Crystal, Space group, System, Theory, Remark, Result, lab value
hafnium iron nitride Hf₃FeN, Cmcm, "Al_Fe defect, substitution level 1/6", HSE06, doubtful: it includes the strain energy of another functional's geometry, substitution energy -1.01 eV, -
Li2IrCl6, R-3, -, r2SCAN+rVV10, -, net magnetic moment 0.11 μB per atom, -
ordered Ru₂Si₂.₂₅Ge₀.₇₅, C2, -, r2SCAN, -, density 7.486 g/cm³; mean distance to the nearest neighbour 2.358 Å; lattice constant a 7.991 Å; lattice constant b 7.889 Å; lattice constant c 9.002 Å; β of the conventional cell 90.24 °, -
Pb₄Sn₂SeTe₅, P3m1, "In_Sn defect (next to 3 Se and 3 Te), substitution level 1/6", r2SCAN, doubtful: the cell may not be fully relaxed, change in volume per atom -0.404 %, -
Ga₆PAs₂Sb₃, P1, "Si_Sb defect (site 3 of 3), substitution level 1/6", TPSS, doubtful: it includes the strain energy of another functional's geometry, substitution energy 0.50 eV, -
yttrium tantalum iridium antimonide YTaIr₂Sb₂, Pmn2₁, -, PBEsol, -, volume 21.1 Å³ per atom, -
Y5RhAu4, P4/mmm, "neutral Y-on-Au antisite (8-fold site), 40-atom cell, from the pure elements", r2SCAN, -, formation energy 3.11 eV, -
trigonal BiF₃, -, "(0001) slab, 7.2 Å thick layer", r2SCAN+SOC, -, ionization potential 8.64 eV, -
Zr₃Au₃Cu₂ intermetallic, P-62m, "(10-10) slab, 17.8 Å thick layer", HSE06, doubtful: it includes the strain energy of another functional's geometry, surface energy 1.55 J/m², -
Co₂PdNi₆ intermetallic, C2/m, "(001) slab, 14.2 Å thick layer", r2SCAN, -, density of states within about 0.2 eV of the Fermi level 1.060 states/eV per atom; spin polarisation near the Fermi level -74.01 %; largest spin moment on one atom 2.043 μB, -
ordered Hf₀.₂₅Ti₀.₇₅O₂, Cm, -, HSE06, -, calculated widest gap near the Fermi level 3.817 eV; calculated gap between filled and empty levels 3.817 eV, -
AgCrO₃F, C2/m, "N_O defect (1-fold site), 8.33% N substitution", HSE06+D3(BJ), doubtful, calculated widest gap near the Fermi level 1.450 eV, -
TiWCN, P3, "V_W⁰ defect (next to 3 C and 3 N), relative to the pure elements, supercell of 36 atoms", PBEsol, -, formation energy 6.58 eV, -
SnInS2Br, P21/m, "sheet, 1 layer", HSE06, -, calculated band gap 2.54 eV, -
Mg₄Sc₃Ag intermetallic, P4/mmm, "(110) slab, 4.9 Å thick layer", LDA, -, calculated band gap 0.00 eV, -
pyrite-type PbO2, Pa-3, -, LC-ωPBE, -, calculated widest gap near the Fermi level 4.381 eV; calculated gap between filled and empty levels 4.381 eV, "PbO2 (β, P42/mnm): optical gap 1.7 eV"
strontium aluminum niobium oxide Sr₂AlNbO₆, Fm-3m, "Na_Al defect, substitution level 1/4", HSE06, -, calculated widest gap near the Fermi level 2.753 eV; calculated gap between filled and empty levels 1.719 eV; net spin moment of the cell 2 μB; largest spin moment on one atom 0.641 μB, -
Nb2VSe4, C2/m, "(010) surface, 8.6 Å film", PBEsol, not the ground state, calculated band gap 0.00 eV, -
lithium calcium gallium nitride LiCaGaN₂, P2₁/c, "Co_Li defect, 12.5% Co substitution", r2SCAN, -, net spin moment of the cell 2 μB; largest spin moment on one atom 1.783 μB, -
cesium manganese chloride Cs₂MnCl₆, Fm-3m, "(110) slab, 7.2 Å thick layer", PBEsol, -, net magnetic moment 0.33 μB per atom, -
magnesium carbide MgC₂, P4₂/mnm, "Zr_Mg defect, substitution level 1/16", TPSS, -, calculated widest gap near the Fermi level 1.977 eV; calculated gap between filled and empty levels 0.106 eV, -
KBiSTe, R3m, "P_Te defect, substitution level 1/7", HSE06, "doubtful: the moment doesn't fit the electron count, so bands are partly filled on this k-mesh", calculated widest gap near the Fermi level 1.812 eV; calculated gap between filled and empty levels 0.000 eV; net spin moment of the cell 0.522 μB; largest spin moment on one atom 0.035 μB, -
Mg₃Y₃PdGa₂ intermetallic, P31m, "Ca_Y defect, substitution level 1/9", r2SCAN+D3(BJ)-ATM, -, substitution energy 0.76 eV, -
ScPd₇Ga₂ intermetallic, I4/mmm, "(100) slab, 8.0 Å thick layer", HISS, -, work function 4.38 eV, -
D03 Cu₃Al, -, "Cr_Al defect, substitution level 1/8", WC, -, density of states within about 0.4 eV of the Fermi level 0.279 states/eV per atom; spin polarisation near the Fermi level -0.83 %; net spin moment of the cell 3.923 μB; largest spin moment on one atom 3.520 μB, -
Al₆P₅Sb, P3m1, "Zn_Al defect (site 5 of 6), 5.56% Zn substitution", HSE06, -, calculated gap between filled and empty levels 0.000 eV, -
RhIn₂ intermetallic, Fm-3m, "(111) slab, 7.2 Å thick layer", r2SCAN+SOC, -, density of states within about 0.2 eV of the Fermi level 0.614 states/eV per atom, -
BaHfAsPO8, Cm, -, MACE-MPA-0 (machine-learned potential), -, volume 16.0 Å³ per atom, -
scandium lead bismuth oxide ScPb₂BiO₆, P2₁/c, "(010) slab, 5.8 Å thick layer", N12, -, ionization potential 4.98 eV, -
ordered Cd₀.₇₅Hg₀.₂₅S, Amm2, -, Stillinger-Weber (force field), -, volume 24.9 Å³ per atom, -
calcium gallium oxide Ca₂Ga₂O₅, Ima2, -, vdW-DF-C09, -, calculated widest gap near the Fermi level 2.349 eV; calculated gap between filled and empty levels 2.349 eV, -
zinc telluride ZnTe, -, "Na_Zn defect, substitution level 1/16", PBEsol, -, substitution energy 0.50 eV, -